Simulation summary

We ran DD-RSH-CAM on F in an interstitial position in ordered PbZr₀.₅Ti₀.₅O₃ (No. 160) (remark: a lower state may be missing; the guest may have taken a host atom's site; this method missed its lab check) and found that its transition level ε(+/-) measured from the VBM is 1.80 eV and its transition level ε(+/-) measured down from the CBM is 2.59 eV.

When Co incorporated on the Hf sublattice in HfN (No. 225) (rich limits set by the pure elements or spontaneous vacancies, ignoring other compounds) is calculated with optB86b-vdW on r2SCAN geometries (remark: not checked against measurements), the solution energy of Co under Hf-rich conditions, relative to bulk Co is 3.24 eV and the solution energy of Co under N-rich conditions, relative to bulk Co is 1.58 eV.

When the pre-reaction complex of the gas-phase silylation InCl₃ + SiHCl₃ → In(SiCl₃)Cl₂ + HCl (singlet) is calculated with PW6B95-D3(BJ)//ωB97X-D3(BJ) (remark: not checked against measurements), the ΔH(298 K) relative to separated reactants is -29.3 kJ mol⁻¹.

When an O atom (bonded to 1 In, 1 Ga and 1 Zn; 3.36 Å from the defect) at an O vacancy holding one H (charge +1; as H on metal; the missing O was bonded to 2 In and 2 Zn; nearest metals In at 2.0 Å, Zn at 2.2 Å, In at 2.3 Å, Zn at 2.6 Å and In at 3.4 Å) in amorphous In-Ga-Zn oxide (In:Ga:Zn = 4:2:3) is calculated with LAK on r2SCAN geometries (remark: such values missed their lab check; a learned potential made the glass), the C_Q (e²qQ/h) of ¹⁷O is 3.86 MHz.

When the gas-phase ion-pair formation e⁻ + HfCpBr3 → HfCpBr2⁺ + Br⁻ + e⁻ is calculated with B2GP-PLYP-D3(BJ)//ωB97X-D3(BJ) (remark: not checked against measurements), the thermodynamic threshold (T = 0 K) is 7.87 eV.

We ran rev-vdW-DF2//r2SCAN+rVV10 on an inhibitor layer of iodoethane (bound by EtI + H* → C2H5* + HI) on non-crystalline Al₂O₃ with 7.2 surface OH groups per square nanometer (1.11 nm² cell) (remark: r2SCAN+rVV10 missed its lab check on layers' densities and losses; one patch of a glass that a learned potential made; the slab has a lower form) and found that its reaction energy per molecule for raising the grafting density from 0 to 0.9 nm⁻² is 0.22 eV, its reaction energy per molecule for raising the grafting density from 0.9 to 1.8 nm⁻² is 0.32 eV, its reaction energy per molecule for raising the grafting density from 1.8 to 2.7 nm⁻² is 0.27 eV and its reaction energy per molecule for raising the grafting density from 2.7 to 3.6 nm⁻² is 0.32 eV.

When HfCl4 adsorbed on a full inhibitor layer of butylphosphonic acid (bound by BuPO3H2 + OH* → PC4H10O3* + H2O; 3.4 per nm²), less one molecule per cell, on non-crystalline SiO₂ with 4.1 surface OH groups per square nanometer (1.45 nm² cell) is calculated with transition-state theory on optB88-vdW//r2SCAN+rVV10 (remark: not checked against measurements; one patch of a glass that a learned potential made; the slab has a lower form; with estimated vibrations), the Arrhenius E_des for intact molecular desorption at 250 °C is 2.48 eV, the log10[k_des,mol (s⁻¹)] at 150 °C is -11.6, the log10[k_des,mol (s⁻¹)] at 250 °C is -5.9 and the log10[k_des,mol (s⁻¹)] at 350 °C is -2.1.

We ran r2SCAN+rVV10 on Pca2_1 ZrO₂:(Gd,Ce) with 6.25% Gd and 3.12% Ce on the cation sublattice and 1.56% charge-compensating V_O on the O sublattice (stress-free, one quasi-random Zr29Gd2CeO63 cell) and found that its volume per cation site is 34.55 Å³ and its mean polar displacement of the anions from their fluorite sites is 0.257 angstrom.

When MeOH adsorbed on amorphous HfO2 with 6.7 F per nm² (coverage 0.84 per nm², intact) is calculated with r2SCAN+rVV10 (remark: one small patch, and a learned potential made the glass; the surface is metastable, as it has a lower form; a bond of the surface opens), the q_ads (Bader, net) is 0.07 e and the adsorption-induced change in vacuum level, ΔE_vac is -0.54 eV.

We ran TASK on a C vacancy close to the SiO₂/4H-SiC interface, SiO₂ covering both polar faces of the 4H-SiC (6.4 Å into the 4H-SiC from interface 1, the Si face, (0001), of 4H-SiC against SiO2, at a site bonded to 4 Si) (remark: one site in one model; shallow levels aren't counted) and found that its trap charge state in equilibrium with EF at Ev of 4H-SiC is 2 e and its thermodynamically stable charge state with the Fermi level at the 4H-SiC CBM is -2 e.

When an isolated Mo adatom at an Cu-alloyed close-packed step edge on Mo(110) (Cu in alternate edge sites) is calculated with transition-state theory on RPBE with r2SCAN+rVV10's prefactor (remark: the same calculation in r2SCAN+rVV10 missed its lab check on barriers; the adatom is metastable, as it's lower once it enters or rearranges the surface; the added element's arrangement is assumed), the terrace hopping rate per path at 25 °C is 53 s⁻¹, the terrace hopping rate per path at 100 °C is 7100 s⁻¹, the terrace hopping rate per path at 250 °C is 1.9e+06 s⁻¹ and the terrace hopping rate per path at 400 °C is 4.1e+07 s⁻¹.

When the gas-phase dissociative ionization e⁻ + InCl3(OH2) → InCl3 + H2O⁺ + 2 e⁻ is calculated with r2SCAN-D4//ωB97X-D3(BJ) (remark: not checked against measurements), the thermodynamic threshold (T = 0 K) is 13.18 eV.

We ran PBEsol on the band of the in-plane vibration of H bonded to three Ru (the higher in wavenumber of 2 such; one mode per cell) at the reacting site before the step Et* + H* → C2H6 (earlier: C2H6 dissociates at a bond to H) on clean Ru(0001) surface (1.0 nm² cell) (remark: such values missed their lab check in r2SCAN+rVV10) and found that its harmonic normal-mode frequency is 917 cm-1.

We ran transition-state theory on rev-vdW-DF2//r2SCAN+rVV10 on bis(ethylcyclopentadienyl)ruthenium adsorbed on a full inhibitor layer of butanethiol (bound by BuSH + OH* → C4H9S* + H2O; 5.6 per nm²), less one molecule per cell, on Cu₂O(100) with bridging OH at an areal density of 5.6/nm², standing in for copper's native oxide (1.43 nm² cell, gas at 10 Pa) (remark: not checked against measurements; with estimated vibrations) and found that its log10 of the fractional coverage of physisorbed or chemisorbed intact molecules in equilibrium with the gas at 250 °C, not counting reactions is -9.3.

We ran RPBE//rev-vdW-DF2 on the surface reaction CH₃C(O)CHC(CH₂)O_ads → CH₂C(O)CHC(CH₂)O_ads + H_ads on single-crystal Ni(111) and found that its forward activation barrier from the adsorbed reactant is 0.73 eV.

When a N antisite on the Ga site in wurtzite GaN (charge -1, spin 1/2, about Cs symmetry, nucleus: N with 1 N at 1.46 Å and 3 Ga at 1.98 to 2.14 Å, 1.46 Å from the atom with the most spin, mean of 2 alike) is calculated with r2SCAN on HSE06 geometries, the ¹⁴N nuclear quadrupole coupling constant is 3.60 MHz and the atomic spin population (Voronoi partitioning) is 0.058 electrons.

When near-surface outward diffusion of atomic O in the Si-terminated NiSi₂(111) slab (2.0 O atoms/nm², from its most stable site up to 2.58 Å deep to that on the surface) is calculated with BEEF-vdW + harmonic transition-state theory on rescaled rev-vdW-DF2 geometries and vibrations (remark: not checked against measurements), the log₁₀[k(200 °C)/s⁻¹] is 2.9, the log₁₀[k(300 °C)/s⁻¹] is 4.7 and the log₁₀[k(400 °C)/s⁻¹] is 5.9.

We ran LAK with a full core hole on r2SCAN geometries on an O atom (neighbours Ga at 1.88 Å (which has 4 O), Ga at 1.92 Å (5 O), In at 2.11 Å (4 O); 3.41 Å from the defect) at an O vacancy (charge 0; the missing O was bonded to 2 In and 2 Zn; nearest metals In at 1.8 Å, In at 2.2 Å, Zn at 2.5 Å and Zn at 2.6 Å) in InGaZnO₄ in a low-density amorphous state at 5.24 g/cm³ (1 eV broadening, energy scale calibrated to ZnO's measured peak) (remark: such values missed their lab check; a learned potential made the glass) and found that its O K-edge onset energy (σ = 0.25 Mb) is 531.30 eV, its center of mass of the O K-edge XAS spectrum between 528 and 548 eV is 538.75 eV, its energy position of peak 1 of 5 in the O K-edge X-ray absorption near-edge structure is 532.1 eV, its energy of the 2nd of 5 maxima in the oxygen K-edge X-ray absorption spectrum is 535.4 eV, its O K-edge photoabsorption peak location (no. 3 of 5) is 537.4 eV and its O K-edge XANES peak energy (peak 4 of 5) is 539.9 eV.

When Pca2₁ ZrO₂ with 6.25% Cr on cation sites, compensated by vacancies on 1.56% of O sites (stress-free, one quasi-random Zr30Cr2O63 cell, single domain, axis 1 the long one and 3 along the polarization as counted from fluorite) is calculated with HSE06 (remark: not checked against measurements), the piezoelectric coefficient d33 is -2.4 pm/V, the piezoelectric coefficient d31 is -3.8 pm/V, the piezoelectric coefficient d32 is -1.9 pm/V, the piezoelectric coefficient d15 is -4.3 pm/V, the piezoelectric coefficient d24 is 6.2 pm/V and the effective d33,f of a film clamped by its substrate, along c is -3.96 pm/V.

When the gas-phase ligand exchange Ru(EtCp)(dmpd) + Al(CH3)3 → Ru(EtCp)(CH3) + Al(dmpd)(CH3)2 (dmpd: 2,4-dimethylpentadienyl) is calculated with transition-state theory with Eckart tunneling on PW6B95-D3(BJ)//ωB97X-D3(BJ) (remark: not checked against measurements; in ωB97M-V at 300 °C it's limited by the products' separation, so only an upper bound), the log10 of the high-pressure-limit rate constant (cm³ molecule⁻¹ s⁻¹) at 100 °C is -44.0, the log10 of the high-pressure-limit rate constant (cm³ molecule⁻¹ s⁻¹) at 200 °C is -36.1, the log10 of the high-pressure-limit rate constant (cm³ molecule⁻¹ s⁻¹) at 300 °C is -31.0 and the log10 of the high-pressure-limit rate constant (cm³ molecule⁻¹ s⁻¹) at 400 °C is -27.4.

We ran HSE06 on r2SCAN geometries on a Zn atom (bonded to 5 O at 1.99 to 2.39 Å) in amorphous indium gallium zinc oxide with an atomic ratio of In:Ga:Zn = 3:1:2 (defect-free, quenched sample 5) (remark: such values missed their lab check; a learned potential made the glass; the sign means little, as η is near 1) and found that its ⁶⁷Zn quadrupole coupling C_Q (eQV_zz/h) is 18.5 MHz.

When a free-standing (001) film of 12 cation layers cut from polar orthorhombic (Pca21) Hf0.5Zr0.5O2 (polar axis c, Hf and Zr in alternate planes, with 2 H2O taken up on each face and 1 × (H⁺ taken off on the positive face and H⁺ added on the negative face) per 26 Å² cell) is calculated with r2SCAN on r2SCAN+rVV10 geometries (remark: not checked against measurements; rough, as the bare film leaves this phase), the total adsorption energy E_ads of H₂O per cell, referenced to the clean film (negative = exothermic) is -6.412 eV.

We ran PBEsol on rescaled r2SCAN geometries (VASP) on V_Al at the (111) ISF in Al (No. 225) (remark: not checked against measurements) and found that its E_seg at the site nearest the fault plane, negative for binding is -0.017 eV.

When the gas-phase reaction HfMe3 → HfMe2 + Me is calculated with ωB97M-V//PBE0-D3(BJ) (remark: not checked against measurements), the bond dissociation enthalpy at 298 K is 300.6 kJ mol⁻¹, the Gibbs energy change on reaction at 298 K and 1 bar is 260 kJ mol⁻¹, the Gibbs energy change on reaction at 500 K and 1 bar is 231 kJ mol⁻¹ and the Gibbs energy change on reaction at 700 K and 1 bar is 203 kJ mol⁻¹.

We ran HSE06//r2SCAN+rVV10 on the reaction HF(g) → F(surface) + 1/2 H2(g) on F-adsorbed AlN(101̄0) (θ = 13.0 F/nm², initially adsorbate-free surface) (0.93 nm² cell) (remark: not checked against measurements; a rebuilt layer, which a real surface needn't reach; not fully relaxed) and found that its avg. reaction energy, zero to current coverage is -1.03 eV.

When the 180° domain wall on (110) in polar orthorhombic (Pca21) Hf0.5Zr0.5O2 (a twin that exchanges a and b, by the operation (b,a,-c), cations ordered in planes that alternate along c) is calculated with PBEsol (remark: not checked against measurements), the DW energy is 484.4 mJ/m², the coherent domain-wall motion barrier per step, with O kept in its cation tetrahedron is 99.5 mJ/m² and the polarization step across the wall, oxygen staying in its cation tetrahedron is 108.8 μC/cm².

We ran scalar-relativistic r2SCAN on an isolated neutral Na–Hg atom pair (lowest electronic state found, relative to the separate atoms) (remark: not checked against measurements) and found that its potential energy of interaction with the atoms 0.25 Å apart is 8394.1 eV, its potential energy of interaction with the atoms 0.3 Å apart is 5385.6 eV, its potential energy of interaction with the atoms 0.35 Å apart is 3632.1 eV, its potential energy of interaction with the atoms 0.4 Å apart is 2545.5 eV, its potential energy of interaction with the atoms 0.45 Å apart is 1827.6 eV and its potential energy of interaction with the atoms 0.5 Å apart is 1333.3 eV.

We ran LAK with a full core hole on r2SCAN geometries on a hydroxyl's O at interstitial H (charge +1) in amorphous indium gallium zinc oxide with an atomic ratio of In:Ga:Zn = 2:1:1 (remark: such values missed their lab check; a learned potential made the glass; some sites aren't minima in HSE06; some sites include a lasting rearrangement of the glass) and found that its center of gravity of the O K-edge absorption spectrum between 528 and 548 eV (broadened by 1 eV, calibrated against the measured peak of ZnO, highest of 16 sites) is 540.15 eV, its dispersion (1 s.d.) of oxygen K-edge X-ray absorption centroids across 16 sites is 0.33 eV, its mean shift of the O K-edge absorption onset relative to the same atom in the defect-free structure (16 sites) is 1.98 eV, its shift in the O K-edge onset energy relative to the same atom in the defect-free structure, lowest value among 16 sites is 1.55 eV, its displacement of the oxygen K-edge absorption threshold energy from the same atom's defect-free value, maximum over 16 sites is 2.46 eV and its 1σ(ΔE_onset) for O K-edge absorption over 16 sites is 0.25 eV.

We ran r2SCAN+rVV10 on an unsupported (1̄11) nanosheet comprising 3 cationic layers of m-ZrO₂ (P21/c) (in-plane lattice relaxed, with areas as cut, bare) (remark: not checked against measurements; the k-mesh can miss a band edge) and found that its average bulk-based EA of the two surfaces is 3.01 eV.

When an N atom (bonded to 2 C and Si, and to Ru of the surface; one of 2 alike) of intact adsorbed SiH(NMe2)3 on clean RuAl(110) (coverage 1.00 per nm²) is calculated with r2SCAN ΔSCF on r2SCAN+rVV10 geometries (remark: its lab check passed, but had no case like this; at best metastable, as a reacted form is lower; the hole is probably overscreened in this small cell), the binding energy Eb of the nitrogen 1s level with respect to the Fermi energy after calibration to one experimental line is 399.70 eV.

We ran HSE06 ΔSCF on r2SCAN+rVV10 geometries on a Cl atom (in ClMoO2; bonded to Mo) of the adsorbed product of the step O-H* + MoO2Cl2 → O-MoO2Cl* + HCl on Si0.5Ge0.5(100), with OH on each dimer's Si and H on its Ge, on alternate sides of the row (coverage 0.82 per nm²) (remark: not checked against measurements; one random arrangement of the alloy; the product may have lower forms; less sure, as electrons probably drifted into a level that the hole pulls down) and found that its Cl 2p3/2 binding energy shift relative to Cl bonded to Mo in gas-phase MoO₂Cl₂ is -2.15 eV.

When an In atom (bonded to 5 O; 2.57 Å from the defect) at interstitial H (charge +1; as a hydroxyl; nearest metals In at 2.5 Å, In at 2.6 Å, Zn at 2.8 Å, In at 3.1 Å and Ga at 3.3 Å) in amorphous In-Ga-Zn oxide (In:Ga:Zn = 10:1:1) is calculated with LAK on r2SCAN geometries (remark: such values missed their lab check, which had only other elements; a learned potential made the glass), the ¹¹⁵In C_Q is -120 MHz.